Simulation summary

| Compound | Symmetry | Case | Functional | Result |
|---|---|---|---|---|
| Ca2O6PtSn | No. 14 | mobile holes (h⁺) | HSE06 + SOC | highest power factor over relaxation time (with a coefficient of at least 100 microvolt per K, 300 K) 6.4 ×10¹⁰ W/(m K² s) |
| rock-salt zinc selenide | - | n-type carriers | HSE06 + SOC | highest power factor over relaxation time (300 K) 2.7 ×10¹⁰ W/(m K² s); highest power factor over relaxation time (600 K) 8.8 ×10¹⁰ W/(m K² s); highest power factor over relaxation time (900 K) 17 ×10¹⁰ W/(m K² s) |